{"compound": "amorphous In-Ga-Zn-O (In:Ga:Zn = 1:2:1)", "system": "14 O atoms (those within 4 Å of the defect) at an O vacancy holding one H (charge -1; as H on metal; the missing O was bonded to 2 Ga and 1 Zn; nearest metals Ga at 1.4 Å, Ga at 2.1 Å, Zn at 2.6 Å, Ga at 2.9 Å and Ga at 3.1 Å)", "method": "r2SCAN", "remark": "not checked against measurements; a learned potential made the glass; it may ionize in a larger cell; metals trap two of the electrons, and in HSE06 such forms are almost never as stable as charge +1; without the cell's charged background, about 0.2 eV higher per unit of positive charge", "initial-state ⟨EB(defect) − EB(no defect)⟩ for the O 1s level of the same atoms [eV]": -0.19}
{"compound": "amorphous In-Ga-Zn-O (In:Ga:Zn = 1:4:1)", "system": "13 non-hydroxyl O atoms (those within 4 Å of the defect) at interstitial H (charge +1; as a hydroxyl; nearest metals Ga at 2.2 Å, Zn at 2.4 Å, Ga at 2.7 Å, In at 2.8 Å and In at 2.9 Å)", "method": "r2SCAN", "remark": "not checked against measurements; a learned potential made the glass; without the cell's charged background, about 0.2 eV higher per unit of positive charge", "initial-state ⟨EB(defect) − EB(no defect)⟩ for the O 1s level of the same atoms [eV]": 0.19}